Computed values

HSE06 run on Rb2LiCoF6 (space group Immm) finished: theoretical Eg^dir = 4.06 eV
r2SCAN run on WFe14Ge (space group Cmmm) finished: tungsten electric field gradient (Vzz) = 17.7 ×10²¹ V/m², EFG asymmetry parameter η at the W site = 0.33, germanium electric field gradient (Vzz) = 2.31 ×10²¹ V/m², EFG asymmetry parameter η at the Ge site = 0.66, Ge quadrupolar coupling magnitude = 10.9 MHz, highest nuclear quadrupole resonance frequency of germanium = 1.76 MHz
r2SCAN run on Nb4MnRu3 (space group P4/mmm) finished: electron occupation of the 4d subshell per niobium atom = 4.1, EF-referenced center of mass of the occupied Nb 4d partial DOS = -3.23 eV, electron occupation of the 3d subshell per manganese atom = 5.9, EF-referenced center of mass of the occupied Mn 3d partial DOS = -2.26 eV, electron occupation of the 4d subshell per ruthenium atom = 7.3, EF-referenced center of mass of the occupied Ru 4d partial DOS = -3.29 eV
r2SCAN run on NbV2Al (space group Fm-3m) finished: largest on-site spin moment (sphere-integrated) = 2.10 μB
r2SCAN run on NdPtGe2 (space group Immm) finished: ε2^inter(0.5 eV) = 36, ε2^inter(0.75 eV) = 32, ε2^inter(1 eV) = 19, ε2^inter(1.25 eV) = 19, ε2^inter(1.5 eV) = 19, ε2^inter(2 eV) = 18
r2SCAN run on Na3PdH5 (space group P4/mbm) finished: E_above_hull = 18 meV per atom, cohesion energy = 2.40 eV per atom, ρ_calc = 2.74 g/cm³
r2SCAN run on La5Sn4 (space group Pnma) finished: bulk modulus (K) = 48.2 GPa
r2SCAN run on Rb5Au2Te (space group I4/mcm) finished: mean atomic volume = 43 A^3/atom
r2SCAN+rVV10 run on C14H10N2O2 (space group P-1) finished: n-type DOS effective mass = 8.9 m₀, effective density of states in the conduction band at 300 K = 6.6e+20 per cm³, energy separation between the two lowest conduction bands = 0.09 eV, mh* = 4.7 m₀, hole DOS effective mass = 9.9 m₀, effective density of states for holes at T = 300 K = 7.8e+20 per cm³
r2SCAN run on Li2CuPa2S6 (space group C2/m) finished: formation energy per atom = -1.5 eV per atom
r2SCAN+rVV10 run on C11H14N4O7 (space group P-1) finished: electron occupation of the 2p subshell per nitrogen atom = 2.3, occupied N 2p band center relative to the valence band maximum = -7.64 eV
r2SCAN+rVV10 run on C21H15BrO (space group Cc) finished: C–H nearest-neighbor distance = 1.08 Å, C–O nearest-neighbor distance = 1.23 Å, shortest C–C distance = 1.35 Å, C–Br nearest-neighbor distance = 1.90 Å